Calculated properties

1. CrFeNi₁₄ [P4/mmm], Au substitutional on Ni (Au_{Ni}) (site 1 of 5), 1 out of 28: PBEsol density of states within about 0.4 eV of the Fermi level 1.402 states/eV per atom, spin polarisation near the Fermi level -24.55 %, net spin moment of the cell 19.66 μB, largest spin moment on one atom 2.838 μB